Boltzmann equation in PET-MAD, on a structure that the potential relaxed and DFT didn't gives Li2CuTaS4 [P-42m] (temperature: 300) a mean lattice thermal conductivity at 300 K by the Boltzmann equation in a learned potential of 4.43 W/(m K), a lattice thermal conductivity in its best direction at 300 K by the Boltzmann equation in a learned potential of 8.56 W/(m K), a lattice thermal conductivity in its worst direction at 300 K by the Boltzmann equation in a learned potential of 2.37 W/(m K), a ratio of the best direction's lattice thermal conductivity to the worst's at 300 K by the Boltzmann equation in a learned potential of 3.61, a mean lattice thermal conductivity with one isotope of each element at 300 K by the Boltzmann equation in a learned potential of 4.45 W/(m K) and a mean width of the phonons, as a share of their frequency, at 300 K by the Boltzmann equation in a learned potential of 4.84 %. Boltzmann equation in PET-MAD, on a structure that the potential relaxed and DFT didn't predicts that KReO4 [I4_1/a] (temperature: 300) has a mean lattice thermal conductivity at 300 K by the Boltzmann equation in a learned potential of 0.96 W/(m K), a lattice thermal conductivity in its best direction at 300 K by the Boltzmann equation in a learned potential of 0.98 W/(m K), a lattice thermal conductivity in its worst direction at 300 K by the Boltzmann equation in a learned potential of 0.93 W/(m K), a ratio of the best direction's lattice thermal conductivity to the worst's at 300 K by the Boltzmann equation in a learned potential of 1.05, a mean lattice thermal conductivity with one isotope of each element at 300 K by the Boltzmann equation in a learned potential of 0.96 W/(m K) and a mean width of the phonons, as a share of their frequency, at 300 K by the Boltzmann equation in a learned potential of 6.79 %. Boltzmann equation in PET-MAD, on a structure that the potential relaxed and DFT didn't gives CaPo [P6_3/mmc] (temperature: 300) a mean lattice thermal conductivity at 300 K by the Boltzmann equation in a learned potential of 3.46 W/(m K), a lattice thermal conductivity in its best direction at 300 K by the Boltzmann equation in a learned potential of 3.51 W/(m K), a lattice thermal conductivity in its worst direction at 300 K by the Boltzmann equation in a learned potential of 3.43 W/(m K), a ratio of the best direction's lattice thermal conductivity to the worst's at 300 K by the Boltzmann equation in a learned potential of 1.02, a mean lattice thermal conductivity with one isotope of each element at 300 K by the Boltzmann equation in a learned potential of 3.47 W/(m K) and a mean width of the phonons, as a share of their frequency, at 300 K by the Boltzmann equation in a learned potential of 2.61 %. Boltzmann equation in PET-MAD, on a structure that the potential relaxed and DFT didn't gives CsSrSb [P4/nmm] (temperature: 300) a mean lattice thermal conductivity at 300 K by the Boltzmann equation in a learned potential of 1.29 W/(m K), a lattice thermal conductivity in its best direction at 300 K by the Boltzmann equation in a learned potential of 1.51 W/(m K), a lattice thermal conductivity in its worst direction at 300 K by the Boltzmann equation in a learned potential of 0.83 W/(m K), a ratio of the best direction's lattice thermal conductivity to the worst's at 300 K by the Boltzmann equation in a learned potential of 1.83, a mean lattice thermal conductivity with one isotope of each element at 300 K by the Boltzmann equation in a learned potential of 1.29 W/(m K) and a mean width of the phonons, as a share of their frequency, at 300 K by the Boltzmann equation in a learned potential of 2.00 %.